crystal, symmetry, theory, result
Na₂Cu(SO₄)₂·6H₂O, #14, r2SCAN+U, quadrupole coupling size (Cu) 111 MHz; highest NQR line (Cu) 56.2 MHz; field gradient Vzz (S) -0.83 ×10²¹ V/m²; field gradient's asymmetry (S) 0.40; quadrupole coupling size (S) 1.39 MHz; highest NQR line (S) 0.716 MHz
ZrNb₂, #139, DFT (r2SCAN), quadrupole coupling size (Nb) 39.0 MHz; highest NQR line (Nb) 6.50 MHz
LaRuRhAs2, I-4m2, DFT (r2SCAN), quadrupole coupling size (Ru) 2.55 MHz; highest NQR line (Ru) 0.766 MHz; field gradient Vzz (Rh) 2.02 ×10²¹ V/m²; field gradient's asymmetry (Rh) 0.00; field gradient Vzz (As) -2.06 ×10²¹ V/m²; field gradient's asymmetry (As) 0.63
K₃Na₃Nb₈O₁₅(PO₄)₅, #155, DFT (r2SCAN), quadrupole coupling size (Na) 3.12 MHz; highest NQR line (Na) 1.64 MHz
SrZnOSe, #186, DFT (r2SCAN), quadrupole coupling size (Zn) 21.0 MHz; highest NQR line (Zn) 6.30 MHz; field gradient Vzz (O) 5.53 ×10²¹ V/m²; field gradient's asymmetry (O) 0.00; quadrupole coupling size (O) 3.42 MHz; highest NQR line (O) 1.03 MHz
Zn₂Ti₂SnO₇, #36, DFT (r2SCAN), quadrupole coupling size (Ti) 18.6 MHz; highest NQR line (Ti) 3.97 MHz; field gradient Vzz (Sn) -16.0 ×10²¹ V/m²; field gradient's asymmetry (Sn) 0.27
TiVCAs, #164, DFT (r2SCAN), quadrupole coupling size (V) 0.318 MHz; highest NQR line (V) 0.068 MHz; field gradient Vzz (As) -9.98 ×10²¹ V/m²; field gradient's asymmetry (As) 0.00; quadrupole coupling size (As) 75.0 MHz; highest NQR line (As) 37.5 MHz
ThCrB₄, #55, DFT (r2SCAN), quadrupole coupling size (Cr) 16.7 MHz; highest NQR line (Cr) 8.45 MHz